Simulation summary

the gas-phase ligand exchange Ta(CH3)3Cl2 + AlH3 → TaH(CH3)2Cl2 + AlH2(CH3) / ωB97M-V//ωB97X-D3(BJ) (remark: not checked against measurements) / heat of reaction ΔH at 298 K -7.8 kJ mol⁻¹ / free enthalpy of reaction Δ_rG at 100 °C and 1 bar -20.0 kJ mol⁻¹ / free enthalpy of reaction Δ_rG at 200 °C and 1 bar -23.3 kJ mol⁻¹ / free enthalpy of reaction Δ_rG at 300 °C and 1 bar -26.5 kJ mol⁻¹ / free enthalpy of reaction Δ_rG at 400 °C and 1 bar -29.7 kJ mol⁻¹
vapor-phase conversion of AlH(CH3)2 and Al(C2H5)3 into Al(C2H5)(CH3)2 and AlH(C2H5)2 by exchange of ligands / PW6B95-D3(BJ)//ωB97X-D3(BJ) (remark: not checked against measurements) / heat of reaction ΔH at 298 K 0.1 kJ mol⁻¹
the gas-phase oxygen transfer MoO2Cl2 + CO → MoOCl2 + CO2 / ωB97M-V//ωB97X-D3(BJ) (remark: this method missed its lab check on transition metals' reaction enthalpies) / heat of reaction ΔH at 298 K 28.2 kJ mol⁻¹ / free enthalpy of reaction Δ_rG at 100 °C and 1 bar 22.6 kJ mol⁻¹ / free enthalpy of reaction Δ_rG at 200 °C and 1 bar 21.4 kJ mol⁻¹ / free enthalpy of reaction Δ_rG at 300 °C and 1 bar 20.4 kJ mol⁻¹ / free enthalpy of reaction Δ_rG at 400 °C and 1 bar 19.5 kJ mol⁻¹
the gas-phase reaction Mo(NtBu)2(NMe2)2 + NH3 → Mo(NtBu)2(NH2)(NMe2) + HNMe2 / PBE0-D3(BJ) (remark: not checked against measurements) / heat of reaction at 298 K (ΔH, negative if exothermic) 15.9 kJ mol⁻¹ / reaction entropy at a temperature of 298 K and a pressure of 1 bar 30 J/(mol K)
gas-phase reaction Al(EtCp)(CH3)2 → Al(EtCp) + C2H6 / PBE0-D3(BJ) (remark: not checked against measurements) / ΔH_rxn at 298 K 53.7 kJ mol⁻¹ / entropy change on reaction at a temperature of 298 K and a pressure of 1 bar 122 J/(mol K)
abstraction In(CH3)3(g) + H(g) → In(CH2)(CH3)2(g) + H2(g) / CCSD(T)//ωB97X-D3(BJ) / heat of reaction ΔH at 298 K -17.5 kJ mol⁻¹
gas-phase reaction BiH2(OtBu) → BiH + tBuOH / CCSD(T)//PBE0-D3(BJ) (remark: not checked against measurements; spin-orbit coupling is treated only roughly) / heat of reaction at 298 K (ΔH, negative if exothermic) -4.9 kJ mol⁻¹
insertion channel of the gas-phase SiCl2 + AlCl3 reaction leading to Al(SiCl3)Cl2 / r2SCAN-D4//ωB97X-D3(BJ) / heat of reaction ΔH at 298 K -99.1 kJ mol⁻¹
the gas-phase abstraction Ta((CH3)3CN)(N(CH3)2)3 + H → Ta((CH3)3CN)(CH3NCH2)(N(CH3)2)2 + H2 / PW6B95-D3(BJ)//ωB97X-D3(BJ) (remark: the same calculation in ωB97M-V missed its lab check on transition metals' reaction enthalpies) / heat of reaction ΔH at 298 K -63.7 kJ mol⁻¹
gas-phase reaction NbF3 → NbF2 + F / PBE0-D3(BJ) (remark: not checked against measurements; a ground state's spin is unsure) / ΔH_rxn at 298 K 541.0 kJ mol⁻¹ / entropy change on reaction at a temperature of 298 K and a pressure of 1 bar 119 J/(mol K)
gas-phase reaction AlH2F → AlH + HF / r2SCAN+rVV10//PBE0-D3(BJ) (remark: the same calculation in ωB97M-V missed its lab check) / ΔH_rxn at 298 K 326.1 kJ mol⁻¹
gas-phase reaction BaEt2 → BaHEt + C2H4 / r2SCAN-D4//PBE0-D3(BJ) (remark: not checked against measurements) / heat of reaction at 298 K (ΔH, negative if exothermic) 107.1 kJ mol⁻¹
gas-phase reaction PH2(NEtMe) → PH3 + MeN=CHMe / ωB97M(2)//PBE0-D3(BJ) (remark: not checked against measurements) / heat of reaction at 298 K (ΔH, negative if exothermic) 59.6 kJ mol⁻¹
gas-phase reaction cyclo[C(CH2CH3)CH2CH2CH2CH] → cyclo[C(CH2CH3)CH2CH2CHCH] + H / PBE0-D3(BJ) (remark: not checked against measurements) / ΔH_rxn at 298 K 332.0 kJ mol⁻¹ / entropy change on reaction at a temperature of 298 K and a pressure of 1 bar 117 J/(mol K)
gas-phase reaction ZrMe4 + NH3 → ZrMe3(NH2) + CH4 / ωB97M-V//PBE0-D3(BJ) (remark: not checked against measurements) / heat of reaction at 298 K (ΔH, negative if exothermic) -114.6 kJ mol⁻¹ / reaction free energy at 298 K and 1 bar -117 kJ mol⁻¹ / reaction free energy at 500 K and 1 bar -119 kJ mol⁻¹ / reaction free energy at 700 K and 1 bar -121 kJ mol⁻¹
gas-phase reaction InH2Me → InH + CH4 / ωB97M(2)//PBE0-D3(BJ) (remark: not checked against measurements) / heat of reaction at 298 K (ΔH, negative if exothermic) -23.5 kJ mol⁻¹
gas-phase reaction cymene → cyclo[C(CH3)CHCHC(CHCH3)CHCH] + CH3, cymene: p-cymene / PBE0-D3(BJ) / ΔH_rxn at 298 K 305.1 kJ mol⁻¹ / entropy change on reaction at a temperature of 298 K and a pressure of 1 bar 171 J/(mol K)
vapor-phase conversion of InCl3 and Al(C2H5)3 into In(C2H5)Cl2 and Al(C2H5)2Cl by exchange of ligands / CCSD(T)//ωB97X-D3(BJ) (remark: not checked against measurements) / heat of reaction ΔH at 298 K -82.5 kJ mol⁻¹
gas-phase reaction AlH(CH3)2 → Al(CH3)2 + H / r2SCAN+rVV10//PBE0-D3(BJ) (remark: not checked against measurements) / ΔH_rxn at 298 K 339.3 kJ mol⁻¹
gas-phase oxygen transfer Ru(chd)(CO)2 + N2O → RuO(chd)(CO)2 + N2, chd: 1,3-cyclohexadiene / r2SCAN-D4//ωB97X-D3(BJ) (remark: the same calculation in ωB97M-V missed its lab check on transition metals' reaction enthalpies; a species has a lower, rearranged form) / heat of reaction ΔH at 298 K -118.9 kJ mol⁻¹
gas-phase reaction Te(SiMe3)2 + H2O → Te(SiMe3)(OH) + SiHMe3 / CCSD(T)//PBE0-D3(BJ) (remark: not checked against measurements) / heat of reaction at 298 K (ΔH, negative if exothermic) 145.8 kJ mol⁻¹
gas-phase reaction Mo(C6H6)(CO)3 → Mo(CO)3 + C6H6 / ωB97M-V//PBE0-D3(BJ) (remark: not checked against measurements) / ΔH_rxn at 298 K 260.1 kJ mol⁻¹
gas-phase reaction BEt3 + H2O → BEt2(OH) + C2H6 / ωB97M(2)//PBE0-D3(BJ) / heat of reaction at 298 K (ΔH, negative if exothermic) -136.1 kJ mol⁻¹
the gas-phase reaction SiH2(NHtBu)2 + H2O → SiH2(NHtBu)(OH) + tBuNH2 / r2SCAN-D4//PBE0-D3(BJ) (remark: not checked against measurements) / heat of reaction at 298 K (ΔH, negative if exothermic) -43.9 kJ mol⁻¹